amorphous-phase Zn2SiO4, reaction Si-O + HF → Si-F + H-O of one molecule with one Si-O bond, mean value for 3 representative bonds | r2SCAN+rVV10 (remark: this method missed its lab check on reaction energies; a learned potential made the glass; the search is unsure in glasses with a metal; many such bonds gave no path; at some sites the attacked bond doesn't fully break) | reaction energy (from the free gas and the empty glass, negative if favourable): -0.32 eV
O-terminated TiN(111) with 1 ML O on the sites of the next N layer and H on 1/3 of the O atoms, reaction O-H* + Hf(NO3)4 → O-Hf(NO3)3* + HNO3, surface cell area 0.93 nm² | r2SCAN+rVV10 (remark: not checked against measurements) | reaction energy (from the separated reactants to the separated products): -0.74 eV | reaction energy (from the separated reactants to the separated products, with the surface annealed): -0.85 eV
the reaction Ir(Me-amd)(CO)2* → Ir(CO)2* + Me-amd* on Si-terminated IrSi(011) (axes b < a < c), Me-amd: N,N'-dimethylacetamidinate | optB88-vdW//rev-vdW-DF2 (remark: this method puts whole depositions too far uphill) | reaction energy (each species adsorbed separately): -0.94 eV
non-crystalline SiOCN with 11 atom % H (represented by Si40O40N18C10H14), reaction Si-O + H2 → Si-H + H-O of one molecule with one Si-O bond, for one representative 1.63 Å Si–O bond, attacked Si coordinated by 3 O and 1 C, leaving O by 2 Si, Si–O–Si angle 160° | r2SCAN+rVV10 (remark: this method missed its lab check on reaction energies; the glass is a bond-switching model) | reaction energy (from the free gas and the empty glass, negative if favourable): 2.20 eV
H–H bond cleavage (H2* → 2 H*) on Ru(0001) at a Cp precoverage of 1.3 per nm², supercell area of 1.59 nm² | optB88-vdW//rev-vdW-DF2 (remark: not checked against measurements) | reaction energy (each species adsorbed separately): -0.70 eV
Re(0001) with a terrace O coverage of 8.6 nm⁻², etch step *ReO + *O → ReO2(g) (the Re is an adatom, and takes O from the terrace), 1.05 nm² supercell | RPBE//r2SCAN+rVV10 (remark: not checked against measurements) | reaction energy (to the adsorbed product in its lowest form found): -0.29 eV
BPSG with an atomic ratio B:P:Si = 3:2:14 (modeled as Si28B6P4O75), reaction P-O + H2 → P-H + H-O of one molecule with one P-O bond, breaking one 1.57 Å bond picked to give a low-energy product, where the target P has 4 bonds to O and the outgoing O has 1 to P and 1 to Si, meeting at 163° | r2SCAN+rVV10 (remark: this method missed its lab check on reaction energies; the glass is a bond-switching model) | reaction energy (from the free gas and the empty glass, negative if favourable): -0.23 eV
amorphous TiO2 with 4.1 OH per nm², reaction O-H* + Ru(C6H6)(chd) → O-Ru(C6H6)(chd·H)* (Ru(C6H6)(chd) = (benzene)(1,3-cyclohexadiene)ruthenium), 1.46 nm² cell | r2SCAN+rVV10 (remark: not checked against measurements; one patch of a glass that a learned potential made) | reaction energy (from the separated reactants to the adsorbed products): -1.48 eV
the reaction CH2C(C)CH* → CH2CC* + CH* on Si-terminated tetragonal MoSi2(112) | rev-vdW-DF2 (remark: not checked against measurements; the surface itself rearranges) | reaction energy (each species adsorbed separately): 0.56 eV
the reaction SiCl3CH3* → SiCl2CH3* + Cl* on Ni-terminated δ-Ni2Si(100) (axes b < a < c) | r2SCAN+rVV10//rev-vdW-DF2 (remark: not checked against measurements) | reaction energy (each species adsorbed separately): -1.12 eV
CH3CCCCH* → CH2CCCCH* + H* on Mo(110) | optB88-vdW//rev-vdW-DF2 (remark: not checked against measurements) | reaction energy (each species adsorbed separately): 0.07 eV
amorphous HfO2 with 6.7 OH per nm², reaction O-[C3H9Si]* + Hf(NMe2)4 → O-Hf(NMe2)3* + [C3H9Si]NMe2 (Hf(NMe2)4 = tetrakis(dimethylamido)hafnium) at a full inhibitor layer of (dimethylamino)trimethylsilane (bound by SiMe3(NMe2) + H* → SiC3H9* + C2H7N; 2.5 per nm²), less one molecule per cell,, 1.19 nm² cell | rev-vdW-DF2//r2SCAN+rVV10 (remark: not checked against measurements; one patch of a glass that a learned potential made; other bonds change too) | reaction energy (from the separated reactants to the adsorbed products): -1.48 eV | reaction energy (from the separated reactants to the separated products): -0.54 eV
CF3C(O)2CHC(O)O* → CF3C(O)2CHCO* + O* on Cu(111) | rev-vdW-DF2 (remark: not checked against measurements) | reaction energy (each species adsorbed separately): 0.41 eV
clean Ge(001)-(2×1) apart from the reaction site, reaction H* + Cl* → HCl(g) (recombinative desorption) at neighbouring atoms of two dimers in one row (Ge-H and Sn-Cl), 2.56 nm² supercell | RPBE//r2SCAN+rVV10 (remark: not checked against measurements) | reaction energy (to the separated products): 1.03 eV | reaction energy (to the adsorbed products, before desorption): 1.04 eV | desorption energy of the gaseous product: -0.01 eV
*PH3 → *PH2 + *H on the Al/Co-terminated CoAl(110) facet | rev-vdW-DF2 (remark: not checked against measurements) | reaction energy (each species adsorbed separately): -1.10 eV
the reaction AlH(CH3)2Cl* → AlH(CH3)Cl* + CH3* on Al-terminated RuAl(100) | RPBE//rev-vdW-DF2 (remark: this method puts whole depositions too far uphill) | reaction energy (each species adsorbed separately): -0.28 eV
otherwise H-covered Ge(001)-2×1, reaction Cl* + H* → HCl(g) (recombinative desorption; both atoms leave one Ge atom) with both atoms from the first of two neighbouring top atoms that aren't dimerised (GeH-Cl and GeH-H), 2.56 nm² cell | rev-vdW-DF2//r2SCAN+rVV10 (remark: not checked against measurements) | reaction energy (to the separated products): 1.18 eV | reaction energy (to the adsorbed products, before desorption): 1.00 eV | desorption energy of the gaseous product: 0.18 eV
cyclo[CH(SiI)CHCHCHCH](ads) → C5H5(ads) + SiI(ads) over Co/Si-terminated CoSi (100) | RPBE//rev-vdW-DF2 (remark: not checked against measurements) | reaction energy (each species adsorbed separately): -0.03 eV
SiFI_ad → SiI_ad + F_ad on PtSi (011) (Si-terminated, axes b < a < c) | RPBE//rev-vdW-DF2 (remark: not checked against measurements) | reaction energy (each species adsorbed separately): -0.52 eV
surface decomposition of AlHCl2* to AlCl2* + H* on the Al termination of θ-CuAl2(001) | RPBE//rev-vdW-DF2 (remark: this method puts whole depositions too far uphill) | reaction energy (each species adsorbed separately): 0.12 eV
step in which adsorbed CCHCHCCHCHCH2CO and adsorbed O react to give adsorbed CCHCHCCHCHCHCO and adsorbed OH on Rh(211) | r2SCAN+rVV10//rev-vdW-DF2 (remark: not checked against measurements; the slab's lower magnetic state isn't used) | reaction energy (each species adsorbed separately): -0.33 eV
reaction cyclo[CH(SiCl2)CHCHCHCH]* → (Cp)* + SiCl2* on Si-terminated Mo3Si(110) | rev-vdW-DF2 (remark: not checked against measurements) | reaction energy (each species adsorbed separately): 0.47 eV
model SiOCH: methylated a-SiO2, 2.8 Si-CH3 nm⁻², 1.4 OH nm⁻², reaction O-H* + TiI4 → O-TiI3* + HI, surface cell area 1.45 nm² | HSE06-D3(BJ)//r2SCAN+rVV10 (remark: not checked against measurements; one patch of a glass that a learned potential made; the slab may have a lower form) | reaction energy (from the separated reactants to the adsorbed products): -1.03 eV | reaction energy (from the separated reactants to the separated products): -0.72 eV | desorption energy of the gaseous product: 0.31 eV
hydrogenated amorphous silicon carbonitride (SiCN:H) with 39% H (modelled as Si36N22C28H54), reaction Si-CH3 + H2S → Si-SH + CH4 of one molecule with one Si-CH3 bond, at one 1.87 Å bond picked for a low product, with the attacked Si bonded to 2 N and 2 C, and the leaving C to 3 H and 1 Si at angles of 109°, 110° and 114° to the bond | rev-vdW-DF2 on r2SCAN+rVV10 geometries (remark: the same calculation in r2SCAN+rVV10 missed its lab check on reaction energies; the glass is a bond-switching model) | reaction energy (from the free gas and the empty glass, with the by-product removed to the gas, negative if favourable): -1.03 eV
the reaction CHCCHC* → CCHCC* + H* on Co(0001) | optB88-vdW//rev-vdW-DF2 (remark: not checked against measurements) | reaction energy (each species adsorbed separately): 0.38 eV
dimer-reconstructed Si(100)-(2×1) surface with each dimer atom capped by one H, etch step (*Si)Si(OH)3 + OH(g) → *Si• + Si(OH)4(g) (OH• breaking the last Si-Si back bond; once the site has reacted with 2 H2O), 1.18 nm² supercell | r2SCAN+rVV10 (remark: not checked against measurements) | reaction energy (from the separated reactants to the separated products): -3.08 eV
reaction Co(tmeda)* → Co* + tmeda* on Si-terminated CoSi2(111) precovered with 16.1 Si per nm², 1.12 nm² cell, tmeda: tetramethylethylenediamine | rev-vdW-DF2 (remark: this method puts whole depositions too far uphill) | reaction energy (each species adsorbed separately): 0.64 eV
a-InGaZnO4 with a surface OH coverage of 6.9 per nm², reaction MoO2Cl2 → MoO2Cl* + Cl* at a full inhibitor layer of butanethiol (bound by BuSH + OH* → C4H9S* + H2O; 5.2 per nm²), less one molecule per cell,, surface cell area 1.16 nm² | HSE06-D3(BJ)//r2SCAN+rVV10 (remark: not checked against measurements; one patch of a glass that a learned potential made; the slab has a lower form) | reaction energy (from the separated reactants to the adsorbed products): -1.25 eV
amorphous SiOC (9 at.% C, no H, modeled as Si42C10O64), reaction Si-O + HCl → Si-Cl + H-O of one molecule with one Si-O bond, lowest value found among bonds of this type | r2SCAN+rVV10 (remark: this method missed its lab check on reaction energies; the glass is a bond-switching model) | reaction energy (from the free gas and the empty glass, negative if favourable): -1.05 eV
bare Pt(111), reaction SiMe2(NMe2)2 → SiMe2(NMe2)* + NMe2* (SiMe2(NMe2)2 = bis(dimethylamino)dimethylsilane), 1.07 nm² cell | RPBE//r2SCAN+rVV10 (remark: not checked against measurements; its electronic state is in doubt) | reaction energy (from the separated reactants to the adsorbed products, with the surface annealed): 0.47 eV
bare W(110) surface, reaction Mo(CO)6 → Mo(CO)5* + CO* at a full inhibitor layer of ethanol (bound by EtOH → C2H5O* + ½ H2; 6.7 per nm²), less one molecule per cell,, surface cell area 1.48 nm² | rev-vdW-DF2//r2SCAN+rVV10 (remark: not checked against measurements; other bonds change too; the inhibitors move aside, over an unknown barrier; the reference layer relaxed to a lower form) | reaction energy (from the separated reactants to the adsorbed products): -1.20 eV
a-Al2O3 with a surface OH coverage of 7.2 per nm², reaction O-H* + SiPh(OMe)3 → O-SiPh(OMe)2* + MeOH (SiPh(OMe)3 = trimethoxy(phenyl)silane), surface cell area 2.22 nm² | optB88-vdW//r2SCAN+rVV10 (remark: not checked against measurements; one patch of a glass that a learned potential made; the slab has a lower form) | reaction energy (from the separated reactants to the adsorbed products): -1.76 eV | reaction energy (from the separated reactants to the separated products): -0.91 eV | desorption energy of the gaseous product: 0.85 eV